Calculations on C8H13F2N3O3S [P21] with HSE06 yield a calculated band-gap energy of 4.1 eV.
Calculations on HfF4 [C2/c] with r2SCAN yield a calculated band-gap energy of 6.2 eV.
Calculations on La2Ni3AuGa4 [P-4m2] with r2SCAN (remark: metallic, and in good metals electrons carry most of the heat) yield a B/G of 5.00, a longitudinal wave speed c$_{L}$ of 3.97 km s⁻¹, a transverse wave speed c$_{T}$ of 1.58 km s⁻¹, an average sound velocity of 1.79 km s⁻¹, a θ$_{Debye}$ of 202 K and a minimum lattice thermal conductivity κ$_{min}$ of 0.57 W/mK.
Calculations on rhombohedral YNb$_{2}$Co$_{9}$ [R$\bar{3}$m] with r2SCAN yield a site-projected magnetic moment of Y of -0.22 μ_B and a site-projected magnetic moment of Nb of 0.05 μ_B.